DFT results

compound, symmetry, system, theory, G₀W₀ quasiparticle hole mass in the direction of largest mass [m0], assured hole density-of-states effective mass (G0W0) [m0], p-type Fermi surface complexity factor Nv*K* from G0W0, assured p-type complexity factor calculated with G0W0
CuYTeS, P3m1, "start: r²SCAN, carriers: both", G₀W₀@r2SCAN, 0.94, 0.36, 1.1, 1.1